{"compound": "HfZrO4", "space_group": "Cmmm", "system": "Ce on Zr's site", "method": "r2SCAN with HSE06 band edges", "remark": "a further charge may be stable; not checked against measurements", "highest stable charge [e]": 0.00, "lowest stable charge [e]": -1}
{"compound": "tetragonal MgZnSe2", "space_group": "P-4m2", "system": "interstitial iron atom (Fe_i), ordered phase of the alloy", "method": "HSE06", "remark": "a lower state may be missing; a further charge may be stable; this method missed its lab check", "highest stable charge [e]": 2, "lowest stable charge [e]": 0.00}